{"formula": "Pb3Sn2HgTe6", "sg": "Pm, #6", "xc": "r2SCAN", "lattice constant a [Å]": 7.888, "unit cell dimension b [Å]": 4.514, "length of lattice vector c [Å]": 11.25}
{"formula": "ZrSeTe", "sg": "P21/m", "xc": "r2SCAN-L", "remark": "doubtful: it includes the strain energy of another functional's geometry", "E_form [eV per atom]": -1.25}
{"formula": "CaSb7Te6", "sg": "R3m, #160", "case": "distant dopant pair", "xc": "r2SCAN+rVV10", "remark": "doubtful: it includes the strain energy of another functional's geometry", "pair binding energy (negative = bound) [eV]": 2.112}
{"formula": "NiAs-type niobium(II) sulfide", "xc": "r2SCAN", "lattice constant a [Å]": 3.297, "length of lattice vector c [Å]": 6.632, "mass density [g cm⁻³]": 6.649, "⟨dNN⟩ [Å]": 2.524, "smallest interatomic separation [Å]": 2.524, "experiment": "a = 3.33, c = 6.39 Å (NiAs type)"}
{"formula": "K3OBr", "sg": "P4/mbm, #127", "case": "(100) surface, 7.3 Å thick layer", "xc": "PBEsol", "conduction band minimum below the vacuum level [eV]": 1.12}
{"formula": "BaAu2InSn", "sg": "P4/nmm, #129", "xc": "r2SCAN", "D(E) averaged from about 0.2 eV below to about 0.2 eV above EF [states/eV per atom]": 0.498}
{"formula": "Y5Ru2Au", "sg": "Fmmm", "case": "Pd substituting for Au, 1 in 4", "xc": "r2SCAN", "lattice constant a [Å]": 10.69, "unit cell dimension b [Å]": 10.72, "length of lattice vector c [Å]": 13.50, "average of the 10 shortest interatomic distances from the doping site [Å]": 3.234, "ΔV/V (per-atom volumes) [%]": -0.328}
{"formula": "BaEu3Ti4O10", "sg": "I4/mmm, #139", "xc": "r2SCAN", "total magnetic moment per atom [Bohr magnetons per atom]": 1.17}